A pair made of a C-for-As substitution and an As vacancy (C_As–V_As) in zinc blende aluminum arsenide in F-43m (charge 0) was studied in r2SCAN meta-GGA (remark: such values missed their lab check, which had only other elements; one k-point can split like atoms by about 0.3 eV), where its initial-state Al 2p binding-energy shift from the perfect crystal (one atom 1.6 Å from the defect's centre) equals 0.40 eV, its initial-state Al 2p binding-energy shift from the perfect crystal (mean over 2 atoms 2.8 Å from the defect's centre) equals -0.05 eV, its initial-state Al 2p binding-energy shift from the perfect crystal (mean over 2 atoms 3.1 Å from the defect's centre) equals 0.45 eV, its initial-state Al 2p binding-energy shift from the perfect crystal (one atom 3.9 Å from the defect's centre) equals -0.08 eV, its initial-state Al 2p binding-energy shift from the perfect crystal (one atom 4.1 Å from the defect's centre) equals 0.46 eV and its initial-state Al 2p binding-energy shift from the perfect crystal (one atom 5.8 Å from the defect's centre) equals -0.14 eV.